{"formula": "HfSSe3Sn", "sg": "P3m1", "case": "antimony incorporated on the selenium sublattice (site 1 of 3), 1 of 12 replaced", "xc": "HSE", "remark": "doubtful", "net spin magnetisation per cell [μ_B]": 0.000, "maximum spin magnetic moment on a single atom [μ_B]": 0.000}
{"formula": "ordered NaMgSb0.75P0.25", "sg": "Cm", "case": "neutral sodium vacancy (site 4 of 4), periodic cell with 48 atoms", "xc": "GGA-PBE", "remark": "doubtful", "net spin magnetisation per cell [μ_B]": 0.411, "maximum spin magnetic moment on a single atom [μ_B]": 0.021}
{"formula": "Mg2B2O5", "sg": "P-1", "case": "Ga substituting for Mg (site 2 of 2), 12.5% Ga", "xc": "HSE", "remark": "doubtful", "net spin magnetisation per cell [μ_B]": 0.000, "maximum spin magnetic moment on a single atom [μ_B]": 0.000}
{"formula": "zinc-blende GaP", "sg": "F-43m", "case": "neutral Ga vacancy, 32-atom cell", "xc": "PW91", "remark": "doubtful: the moment doesn't fit the electron count, so bands are partly filled on this k-mesh", "net spin magnetisation per cell [μ_B]": 1.886, "maximum spin magnetic moment on a single atom [μ_B]": 0.136}
{"formula": "N2S2SiV2", "sg": "P-6m2", "case": "oxygen incorporated on the nitrogen sublattice (3-fold site), (0001) biaxial strain ε_∥ = -2.4% (ordered-cell indexing), 1 of 8 sublattice sites", "xc": "GGA-PBE", "remark": "doubtful", "net spin magnetisation per cell [μ_B]": 0.015, "maximum spin magnetic moment on a single atom [μ_B]": 0.002}
{"formula": "ordered Ga0.5Al1.5O3", "sg": "R3", "case": "zinc incorporated on the aluminum sublattice (site 1 of 3), 1 of 12 replaced", "xc": "RPBE+D3", "net spin magnetisation per cell [μ_B]": 1, "maximum spin magnetic moment on a single atom [μ_B]": 0.114}
{"formula": "Al2NP", "sg": "Cm", "case": "Ge substituting for P, under -2.25% of biaxial strain in the (10-10) plane (on the ordered crystal's own axes), 1 in 8", "xc": "r²SCAN", "remark": "doubtful", "net spin magnetisation per cell [μ_B]": 0.481, "maximum spin magnetic moment on a single atom [μ_B]": 0.115}
{"formula": "L21 Co2FeSi", "case": "aluminum incorporated on the silicon sublattice, 1 of 8 replaced", "xc": "GGA-PBE", "net spin magnetisation per cell [μ_B]": 43.57, "maximum spin magnetic moment on a single atom [μ_B]": 2.800}
{"formula": "ordered In0.5Ga0.5AlO3", "sg": "R3", "case": "neutral aluminum vacancy (site 2 of 2), periodic cell with 40 atoms", "xc": "AM05", "net spin magnetisation per cell [μ_B]": 3, "maximum spin magnetic moment on a single atom [μ_B]": 0.409}
{"formula": "MgSiO3", "sg": "C2/m", "case": "Al substituting for Si, 25% Al", "xc": "GGA-PBEsol", "net spin magnetisation per cell [μ_B]": 1, "maximum spin magnetic moment on a single atom [μ_B]": 0.399}
{"formula": "aluminum nitride", "case": "carbon incorporated on the nitrogen sublattice, 6.25% C doping", "xc": "GGA-PBE", "net spin magnetisation per cell [μ_B]": 0.999, "maximum spin magnetic moment on a single atom [μ_B]": 0.278}
{"formula": "Sb3ScTe6", "sg": "Cm", "case": "neutral tellurium vacancy (site 3 of 6), periodic cell with 30 atoms", "xc": "DFT-LDA", "net spin magnetisation per cell [μ_B]": 0.000, "maximum spin magnetic moment on a single atom [μ_B]": 0.000}